DFT results

[HSE06 with spin–orbit coupling] NaZn4As3 (space group R-3m): S_a (undoped, 300 K) = -126 μV/K, undoped c-axis Seebeck coefficient at 300 K = -941 μV/K
[r2SCAN with spin–orbit coupling] magnesium zinc oxide MgZn₄O₅ (space group P3m1, #156): undoped c-axis Seebeck coefficient at 900 K = -783 μV/K
[r2SCAN with spin–orbit coupling] SrCuScTe2S (space group Cmcm) (remark: The undoped crystal's own electrons and holes change the coefficient by 10 μV/K or more up to 10¹⁸ per cm³ at 600 K and up to 10¹⁹ at 900 K, and the second set's often at heavier doping and lower temperature too. Those values hang on the gap, and on giving electrons and holes the same relaxation time. r2SCAN usually makes a gap too narrow. HSE06 gives these bands a gap of 0.90 eV): S_a (undoped, 900 K) = 7 μV/K
[r2SCAN with spin–orbit coupling] BaMg2Sn2 (space group P4/nmm) (remark: The undoped crystal's own electrons and holes change the coefficient by 10 μV/K or more up to 10²¹ per cm³ at 300 K, up to 10²¹ at 600 K and up to 10²¹ at 900 K, and the second set's often at heavier doping and lower temperature too. Those values, of which some even have their sign reversed, hang on the overlap, and on giving electrons and holes the same relaxation time. r2SCAN can close a real gap. HSE06 gives these bands no gap): intrinsic Seebeck coefficient at 600 K = 3 μV/K